Simulation summary

We ran DD-PBE0 on HSE06 geometries on the Sr(Hf)–Nb(Hf) center in monoclinic HfO2 (charge -2, spin 1/2, about C1 symmetry, nucleus: O with 1 Nb at 2.04 Å and 2 Hf at 2.06 to 2.12 Å, 2.04 Å from the atom with the most spin) (remark: the sign means little, as η is near 1) and found that its e²qQ/h for ¹⁷O is 1.73 MHz.
We ran r2SCAN on HSE06 geometries on the Cu(i)–Zn(Al) center in α-Al2O3 in R-3c (charge +1, spin 1/2, about C1 symmetry, nucleus: O with 4 Al at 1.93 to 2.08 Å and 1 Cu at 1.96 Å, 1.96 Å from the atom with the most spin) and found that its e²qQ/h for ¹⁷O is 2.35 MHz and its Voronoi atomic spin population ρ is 0.090 electrons.